When Cu2AgAu2Zn2 (C2/m) is calculated with r²SCAN, the Fermi-level DOS including spin-orbit effects is 0.24 per eV per atom.

We ran r²SCAN on Tm5Os4Ge10 (P4/mbm) and found that its Fermi-level DOS including spin-orbit effects is 0.50 per eV per atom.

When SrAuSn4 (Cmcm) is calculated with r²SCAN, the Fermi-level DOS including spin-orbit effects is 0.42 per eV per atom.

We ran r²SCAN on Ta2VCr3 (R-3m) and found that its Fermi-level DOS including spin-orbit effects is 0.57 per eV per atom and its cohesive energy per atom with spin-orbit coupling (SOC) is 5.06 eV atom⁻¹.